{"compound": "a-InGaZnO4", "system": "In atom (bonded to 5 O and 1 H; to 6 O without the defect; 2.14 Å from the defect) at an O vacancy holding two H (charge 0; as two H on metals; the missing O was bonded to 3 In and 1 Zn; nearest metals In at 2.1 Å, In at 2.3 Å, Zn at 2.3 Å, In at 2.4 Å and Zn at 2.9 Å)", "method": "HSE06 on r²SCAN geometries", "remark": "such values missed their lab check, which had only other elements; a learned potential made the glass; includes a lasting rearrangement of the glass", "¹¹⁵In nuclear quadrupole coupling constant (C_Q) [MHz]": 203}